Simulation summary

Task: estimate the rev-vdW-DF2//r2SCAN+rVV10 result for the reaction OH(surface) + HCl(g) → Cl(surface) + H2O(g) on (10-10) surface of GaN, capped with one OH per top-layer Ga and one H per top-layer N, in which 6.1 OH per nm² have been replaced by Cl (0.99 nm² surface cell) (remark: not checked against measurements).
Answer: mean reaction energy (from zero up to this coverage) -0.41 eV and mean reaction energy (from 4.1 per nm² up to this coverage) -0.29 eV

Task: estimate the RPBE//r2SCAN+rVV10 result for the reaction HI(g) → I(surface) + 1/2 H2(g) on bare 2×2-reconstructed Si(111) containing adatoms and rest atoms, following iodine adsorption to 1.3 × 10¹⁴ cm⁻² (1.53 nm² surface cell) (remark: r2SCAN+rVV10 missed its lab check on metals; a rebuilt layer, which a real surface needn't reach).
Answer: mean reaction energy (from zero up to this coverage) -1.54 eV